Calculated properties

According to r2SCAN+rVV10, orthorhombic NH₄InI₃ (space group Pmm2, No. 25) has an unscreened intraband plasma energy of 2.93 eV, a minimum unscreened plasma energy over polarizations of 2.40 eV, a lowest volume plasmon energy Ep of 1.46 eV, an onset of interband transitions of 2.28 eV, a width of the transparency window above the plasmon of 0.82 eV and a total solar absorptance of an opaque surface of 70 %. Experimentally, WO3 (amorphous) has a refractive index of 2.5 (film, at 500 nm, effective index, CVD at 200 C on Si(111), as-deposited, possibly off-stoichiometric, ellipsometry). Experimentally, WO3 (phase not stated) has an electronic permittivity of 5 (298 K, evaporated film). According to r2SCAN shifted to the HSE06 gap, WO3 (space group P21/c) has a n(0) of 2.25, an electronic dielectric constant of 5.07, an index of refraction n for 589 nm light of 2.35, an optical birefringence (λ → ∞) of 0.111, a double refraction for 589 nm light of 0.150 and an Abbe number of 17. At the DFT-r2SCAN level, tetragonal Mo₃Ta₄ (space group I4/mmm, No. 139) shows a Fermi-level DOS including spin-orbit effects of 0.86 per eV per atom. According to DFT-r2SCAN, orthorhombic Rh₃Ce₂Si₅ (space group Ibam, No. 72) has an avg. Bader charge (Ce) of 1.54 e, an avg. Bader charge (Rh) of -1.20 e and an avg. Bader charge (Si) of 0.10 e. According to DFT-r2SCAN, tetragonal Co₃Fe (space group I4/mmm, No. 139) has a magnetic moment on the iron atom of 2.90 μB. According to DFT-r2SCAN, Sc2FeAl8 (space group P4/mmm) has a K0 of 96 GPa. At the r2SCAN+rVV10 level, tetragonal CdTl₂I₂Cl₂ (space group I4/mmm, No. 139) shows an energy above the convex hull of 15 meV atom⁻¹, a cohesive energy of 2.68 eV per atom, a density of 6.07 g/cm3 and a ΔHf (incl. SOC) of -0.971 eV per atom. According to r2SCAN+rVV10, TiHSeCl (space group R3m) has a cell volume per atom of 16 A^3/atom. At the r2SCAN+rVV10 level, tetragonal BiInZr (space group I4/mmm, No. 139) shows a resistivity–mean free path product along the worst axis of 68.0 ×10⁻¹⁶ Ω m². At the r2SCAN+rVV10 level, monoclinic BiTl₂P₂S₇ (space group C2/c, No. 15) shows an electron effective mass along b of 0.86 m0, an electron effective mass at 5° from the normal to the bc plane of 1.6 m0 and an electron effective mass at 5° from the c axis of 3.0 m0. At the r2SCAN+rVV10 level, rhombohedral Pa₂MnLiSe₆ (space group R3, No. 146) shows a formation energy of -1.4 eV per atom. At the r2SCAN+rVV10 level, monoclinic CsC₄O₃SF₉ (space group P2₁, No. 4) shows a valence-band density-of-states effective mass of 6.9 m0, an effective density of states in the valence band at 300 K of 4.5e+20 cm^-3 and a splitting of the top two valence bands of 0.00 eV. At the r2SCAN+rVV10 level, tetragonal Np₃Ba₄S₁₀ (space group I4/mmm, No. 139) shows a largest local spin moment inside an integration sphere of 2.85 μB. At the DFT-r2SCAN level, orthorhombic Cu₅RuZr₆ (space group Cmmm, No. 65) shows an average QTAIM atomic volume of Zr of 15.2 Å3, an average QTAIM atomic volume of Ru of 24.0 Å3 and an average QTAIM atomic volume of Cu of 18.5 Å3. At the r2SCAN+U level, orthorhombic nickel orthovanadate (space group Cmce, No. 64) shows a hole effective mass along [100] of 2.5 m0, a mh* along c of 4.2 m0 and a hole effective mass along [010] of 13 m0. At the DFT-r2SCAN level, Ca2NiIn3 (space group Pmm2) shows an avg. Bader charge (Ca) of 1.36 e, an avg. Bader charge (Ni) of -0.78 e and an avg. Bader charge (In) of -0.64 e.